crystal; symmetry; case; theory; remark; result
ZnGa2Se2S2; #1; -; r2SCAN; -; "maximum thickness-shear-mode (TSM) coupling coefficient k² 0.4 %; thin-film piezo coefficient e31f (max.) 0.11 C/m2; maximum piezoelectric energy-harvesting figure of merit (FOM) 0.14 GPa"
Ge2SeS; R3m; -; r²SCAN+rVV10; -; "percent expansion of the a axis for 1% volume expansion -0.07; percent change in lattice parameter c per 1% change in volume 1.14"
SrCaZnAs2; #36; -; r²SCAN + SOC; The undoped crystal's own electrons and holes change the coefficient by 10 μV/K or more up to 10¹⁸ per cm³ at 900 K, and the second set's often at heavier doping and lower temperature too. Those values hang on the gap, and on giving electrons and holes the same relaxation time. r2SCAN usually makes a gap too narrow. HSE06 gives these bands a gap of 1.24 eV; "relaxation-time-normalized electrical conductivity of the undoped crystal at 600 K 0.00028 ×10¹⁸ per Ω m s; relaxation-time-normalized electrical conductivity of the undoped crystal at 900 K 0.013 ×10¹⁸ per Ω m s"
Rb6MgS4; #186; T = 300 K; r²SCAN+rVV10; -; "frequency at 50% cumulative lattice thermal conductivity 25 cm^-1; frequency at 90% cumulative lattice thermal conductivity 49 cm^-1"